Calculated properties

The (001) surface of reidite (O<sub>4</sub>SiZr) (5.3 Å film) was studied in PBE+rVV10L (remark: doubtful: it includes the strain energy of another functional's geometry), where its surface energy per unit area equals 1.10 J/m2. the Al<sub>2</sub>GaSb<sub>3</sub> (010) surface (space group Imm2) (19.8 Å film) was studied in HSE06@PBE, where its calculated minimum vertical band gap equals 1.520 eV. Within DFT-PBEsol, L10 NiPd (space group P4/mmm) is found to have an average volume per atom of 12.6 Å^3/atom. Within DFT (LDA), Al<sub>3</sub>B<sub>2</sub>GaN<sub>6</sub> (space group Cm) is found to have a calculated max. energy gap near E<sub>F</sub> of 4.172 eV and a calculated E<sub>gap</sub> (HOMO-LUMO) of 4.172 eV. Within DFT-PBEsol, Na3BSe2S (space group Cc) is found to have an enthalpy of mixing ΔH<sub>mix</sub> from the C2/c end members Na<sub>3</sub>BS<sub>3</sub> and Na<sub>3</sub>BSe<sub>3</sub> of 1.441 meV atom⁻¹. Within DFT-PBE, the In (001) surface (space group I4/mmm) (10.8 Å film) is found to have a WF of 3.98 eV. Measurements on In (tetragonal, I4/mmm) find a work function of 4.12 eV. Within DFT-PBE, L12 FePd<sub>3</sub> is found to have a net spin moment of 1.07 μB per atom. In experiments on it, the saturation moment per atom is 1 μB (Cu3Au type, approximate value). The (110) surface of hieratite (F<sub>6</sub>K<sub>2</sub>Si) (11.5 Å film) was studied in DFT-PBE, where its E<sub>vac</sub> − E<sub>VBM</sub> equals 8.10 eV.